{"compound": "Nb2C", "space_group": "P-3m1", "method": "PBEsol+DMFT", "largest long-lived d-shell local moment in the paramagnetic state [μB]": 0.073, "max. instantaneous d moment [μB]": 1.682, "quasiparticle mass enhancement 1/Z": 1.078}